DFT results

Crystal; Space group; Functional; Shear modulus of elasticity [GPa]; Young modulus [GPa]
BeB2O4; Cc, #9; r²SCAN; 179; 434
Bi2FeGaO6; Pc; r2SCAN+U; 41; 109
PdMgAs; F-43m, #216; DFT-LDA; 26; 72
chalcopyrite silver gallium telluride; -; r2SCAN+rVV10; 17; 47